{"compound": "zinc-blende SiGe", "space_group": "F4̄3m", "system": "hydrogen in an interstitial position (Hᵢ), an ordered alloy, charge +1, C3v symmetry, local vibrational mode: the highest of 3, an asymmetric Si-H-Ge stretch", "method": "RPBE at r²SCAN's lattice", "remark": "rough, as the stretch pulls hard on its neighbours", "harmonic frequency calculated in the 64-atom host supercell with one k-point [cm⁻¹]": 1991}
{"compound": "H-terminated Si(100)-(2×1) (one H per dimer atom)", "system": "band of the C-H stretch of CH3 bonded to N (one mode per cell) at the reacting site after the step Si-H* + Hf(NEtMe)4 → Si-NEtMe* + HfH(NEtMe)3, 1.2 nm² surface cell", "method": "GGA-PBEsol", "remark": "the product may have lower forms", "band position (harmonic approximation) [cm⁻¹]": 2961}
{"compound": "β-Si₃N₄(0001) with 6.0 NH₂/nm² and 6.0 NH/nm²", "system": "gain peak (mostly the scissor of NH2 bonded to Si) in the infrared difference spectrum (after less before, reacting groups only, field normal to the surface, 20 cm-1 line width) of the step N-H* + HfCp(NMe2)3 → N-Hf(C5H5)(NMe2)2* + HNMe2, 1.5 nm² surface cell", "method": "r²SCAN+rVV10", "remark": "such values missed their lab check in r2SCAN+rVV10; the product may have lower forms", "band position (harmonic approximation) [cm⁻¹]": 1553}
{"compound": "α-cristobalite SiO₂(101) with a single-silanol density of 4.9 nm⁻²", "system": "band of the C-H stretch of CH2 bonded to C and N (the higher in wavenumber of 2 such; one mode per cell) at the reacting site after the step O-H* + Hf(NEtMe)4 → O-Hf(NEtMe)3* + HNEtMe, 1.6 nm² surface cell", "method": "r²SCAN+rVV10", "remark": "such values missed their lab check in r2SCAN+rVV10; the product may have lower forms", "band position (harmonic approximation) [cm⁻¹]": 3026, "anharmonic frequency (Morse estimate) [cm⁻¹]": 2896, "harmonic frequency with H replaced by D [cm⁻¹]": 2235}
{"compound": "bare (0001)-oriented Ru", "system": "band of the rock of CH3 bonded to Ru and Si (mixed with the rock of CH3 bonded to Si; the highest in wavenumber of 3 such; one mode per cell) at the reacting site before the step Cl* + SiMe3* → SiMe3Cl (earlier: SiMe3Cl dissociates at its bond to Cl), 1.0 nm² surface cell", "method": "r²SCAN+rVV10", "remark": "such values missed their lab check in r2SCAN+rVV10", "band position (harmonic approximation) [cm⁻¹]": 827, "harmonic frequency with H replaced by D [cm⁻¹]": 676}
{"compound": "Ge(100)-2×1 saturated with one OH and one H per dimer (OH groups aligned on one side of the row)", "system": "band of the Ge-O stretch of OH bonded to Ge (3 modes per cell) at the reacting site before the step O-H* + SiMe3(NMe2) → O-SiMe3* + HNMe2, 1.3 nm² surface cell", "method": "rev-vdW-DF2", "ω_harm (intensity-weighted mean) [cm⁻¹]": 614}
{"compound": "hydroxyl-covered (0001) face of alpha-Al₂O₃ with 15.3 bridged OH groups/nm²", "system": "band of the bend of OH bonded to two Al (mixed with the Mo-O stretch of O bonded to Al and Mo; the 2nd highest in wavenumber of 5 such; one mode per cell) at the reacting site after the step O-H* + MoCl5 → O-MoCl4* + HCl, 1.4 nm² surface cell", "method": "rev-vdW-DF2", "remark": "such values missed their lab check in r2SCAN+rVV10; the product may have lower forms", "band position (harmonic approximation) [cm⁻¹]": 902}
{"compound": "gaseous WH2Cl", "system": "name: chlorodihydridotungsten", "method": "ωB97X-D3(BJ)", "harmonic frequency ω_1 (of 6 modes, lowest first) [cm⁻¹]": 286, "harmonic frequency ω_2 (of 6 modes, lowest first) [cm⁻¹]": 403, "harmonic frequency ω_3 (of 6 modes, lowest first) [cm⁻¹]": 403, "harmonic frequency ω_4 (of 6 modes, lowest first) [cm⁻¹]": 657, "harmonic frequency ω_5 (of 6 modes, lowest first) [cm⁻¹]": 1982, "harmonic frequency ω_6 (of 6 modes, lowest first) [cm⁻¹]": 2000}
{"compound": "InGaZnO4", "space_group": "P2/m", "system": "interstitial H next to interstitial O, Ga and Zn ordered in rows, charge -1, C1 but nearly Cs symmetry, local vibrational mode: the 3rd highest of 4 found about its light atoms", "method": "PBEsol at r²SCAN's lattice", "remark": "its lab check passed, but had no case like this; the defect has a further local mode, which wasn't calculated", "harmonic wavenumber ν̃ [cm⁻¹]": 783}
{"compound": "monoclinic HfO2", "space_group": "P21/c", "system": "C on O's site next to W on Hf's site, charge 0, at a 3-fold site of O, C1 symmetry, local vibrational mode: the only one, mainly a stretch of W-C", "method": "PBEsol at r²SCAN's lattice", "remark": "its lab check passed, but had no case like this", "harmonic wavenumber ν̃ [cm⁻¹]": 1090}
{"compound": "bixbyite indium(III) oxide", "system": "carbon-tungsten pair (CO–WIn), charge +1, C1 symmetry, local vibrational mode: the highest of 2, mainly a stretch of W-C", "method": "r²SCAN", "remark": "its lab check passed, but had no case like this", "harmonic wavenumber ν̃ [cm⁻¹]": 1001, "harmonic frequency with ¹³C substituted for ¹²C at the defect C atom [cm⁻¹]": 965}
{"compound": "HZO", "space_group": "Pc", "system": "magnesium-hydrogen pair (Mg_Hf–Hᵢ), polar orthorhombic phase, Hf and Zr in alternate (001) planes, charge -1, C1 symmetry, local vibrational mode: the highest of 2, mainly a stretch of O-H", "method": "r²SCAN", "harmonic wavenumber ν̃ [cm⁻¹]": 3638, "wavenumber ν̃ in the harmonic approximation for ²H on the defect's H site [cm⁻¹]": 2645, "harmonic vibrational frequency with ¹⁸O substituted for ¹⁶O at an O site 0.97 Å from the defect H atom [cm⁻¹]": 3627}
{"compound": "gaseous MoCl2Br⁺", "system": "triplet, cation of: bromodichloromolybdenum", "method": "ωB97X-D3(BJ)", "harmonic frequency ω_1 (of 6 modes, lowest first) [cm⁻¹]": 18, "harmonic frequency ω_2 (of 6 modes, lowest first) [cm⁻¹]": 59, "harmonic frequency ω_3 (of 6 modes, lowest first) [cm⁻¹]": 110, "harmonic frequency ω_4 (of 6 modes, lowest first) [cm⁻¹]": 355, "harmonic frequency ω_5 (of 6 modes, lowest first) [cm⁻¹]": 486, "harmonic frequency ω_6 (of 6 modes, lowest first) [cm⁻¹]": 503}
{"compound": "wurtzite gallium nitride", "system": "indium-hydrogen pair (In_Ga–Hᵢ), charge -1, Cs symmetry, local vibrational mode: the 2nd highest of 3", "method": "RPBE at r²SCAN's lattice", "harmonic frequency calculated in the 72-atom host supercell with one k-point [cm⁻¹]": 1353}